Simulation summary

| Compound | Space group | System | Functional | Result |
|---|---|---|---|---|
| Bi2Sb | P-3m1 | (11-22) surface | r2SCAN+rVV10 | electron work function 4.23 eV |
| LiAl3GeSb2 | P3m1 | carriers: holes | PBEsol, with the gap widened to HSE06's | electronic dielectric constant with a scissor shift to the HSE06 band gap 12.4; static relative permittivity εr with the bandgap opened to match HSE06 14.7 |